Simulation summary

formula	symmetry	method	hole effective mass (harmonic mean over directions) [m0]
ScGe2SbTe5	P3m1	DFT-LDA	0.129